| compound | symmetry | case | theory | specific surface energy [J/m²] |
|---|---|---|---|---|
| Mn2Co12Ir12B (10-11) surface | No. 143 | - | DFT (r2SCAN) | 2.4 |
| HgZnSe2 | I-42d | (103) surface | r²SCAN+rVV10 | 0.5 |